Simulation summary

| crystal | symmetry | functional | bulk modulus B [GPa] | measured |
|---|---|---|---|---|
| orthorhombic In2Mg2O5 | Cmcm, orthorhombic | r2SCAN | 163 | - |
| Nb3Zn | Pm-3n | r2SCAN | 168 | - |
| Cr3TiO6 | P1 | r2SCAN+U | 223 | - |
| monoclinic Pb2O3 | P21/c, monoclinic | r2SCAN+rVV10 | 86 | - |
| C15 Cr2Ti | - | r2SCAN | 213 | Cr2Ti (C14, P63/mmc): bulk modulus 159 GPa |
| orthorhombic IrScAs | Pnma, orthorhombic | r2SCAN | 155 | - |
| tetragonal Bi2HoO4Br | P4/mmm, tetragonal | PBE | 66 | - |
| rhombohedral MgPbO3 | R-3, rhombohedral | r2SCAN | 138 | - |
| Sc2CBi | P63/mmc | r2SCAN | 97 | - |
| orthorhombic PdGdGe2 | Cmcm, orthorhombic | r2SCAN | 101 | - |
| MoNi3 | Pmmn | r2SCAN | 256 | - |
| hexagonal NbTi2Mg2N5 | P63mc, hexagonal | r2SCAN | 238 | - |
| rhombohedral V2CN | R-3m, rhombohedral | PBE | 304 | - |
| monoclinic Ba2TaO6B | P21/m, monoclinic | r2SCAN | 86 | - |
| CeRu3B2 | P6/mmm | r2SCAN | 240 | - |
| Cs2GaIO6 | P-3m1 | r2SCAN+rVV10 | 40 | - |
| hexagonal CuKAs | P63/mmc, hexagonal | r2SCAN | 42 | - |
| tetragonal Ni2BiKO4 | P4/mmm, tetragonal | r2SCAN+rVV10 | 104 | - |
| Li2YBO4 | I-42m | r2SCAN | 165 | - |
| triclinic Al4O11As2 | P-1, triclinic | PBE | 136 | - |
| trigonal IrLiTe2 | P-3m1, trigonal | r2SCAN | 54 | - |
| rhombohedral In3Sc3TeO12 | R3, rhombohedral | r2SCAN | 175 | - |
| wurtzite BeO | P63mc | PBE | 209 | bulk modulus 220 GPa |
| Ba2AuBi | I4/mmm | r2SCAN+rVV10 | 33 | - |
| orthorhombic LaTlF6 | Pmn21, orthorhombic | r2SCAN | 94 | - |
| monoclinic Be2RbCN3 | C2, monoclinic | r2SCAN+rVV10 | 76 | - |
| orthorhombic NiTaZr | Pnma, orthorhombic | r2SCAN | 164 | - |
| tetragonal Ga2Zn4PdLa | P4/mmm, tetragonal | r2SCAN | 85 | - |
| cubic TaLu3N4 | Pm-3m, cubic | r2SCAN | 225 | - |
| cubic AlCu2Mg | Fm-3m, cubic | PBE | 95 | - |
| NaLiPt2Zn4 | P4/mmm | r2SCAN | 107 | - |
| tetragonal TiLiO2 | I41/amd, tetragonal | r2SCAN | 174 | - |